Simulation summary

Ge2Mn2Zr (100) (I4/mmm), film thickness 5.6 Å by hybrid DFT (HSE06) -> total magnetic moment per atom 1.49 μ_B/atom
ordered Hf0.5Zr0.5SnS4 (P2/m), neutral Cu at an interstitial site, supercell size: 24 atoms by MS2 (remark: doubtful) -> net spin magnetic moment per cell 0.398 Bohr magnetons, maximum site-projected spin moment 0.059 Bohr magnetons